amorphous SiO2 with 4.1 OH per square nanometre, following O-H* + MoOCl4 → O-MoOCl3* + HCl, reaction MoOCl3* + H2 → MoHCl3(OH)*, 1.45 nm² supercell | r2SCAN+rVV10 (remark: one patch of a glass that a learned potential made; the slab has a lower form) | H-O distance at the transition state (a bond that the reaction forms) 1.25 Å | Mo-H distance at the transition state (a bond that the reaction forms) 1.79 Å | H-H distance at the transition state (a bond that the reaction breaks) 1.04 Å | lower bound on the transition state's imaginary frequency 1633 cm-1
amorphous InGaZnO4 of low density (4.75 g/cm³), O atom (bonded to 1 In, 1 Ga and 2 Zn; 3.04 Å from the defect) at an O vacancy holding two H (charge +2; as one H on metal and a hydroxyl; the missing O was bonded to 2 In and 1 Ga; nearest metals Ga at 1.7 Å, In at 2.0 Å, In at 2.3 Å, In at 3.6 Å and Zn at 4.6 Å) | DFT (r2SCAN) (remark: not checked against measurements; a learned potential made the glass; without the cell's charged background, about 0.2 eV higher per unit of positive charge; with the core hole its sign may differ) | initial-state O 1s binding-energy shift (relative to its element's mean in the defect-free film) 0.34 eV | initial-state O 1s binding-energy shift (relative to the same atom without the defect) 0.22 eV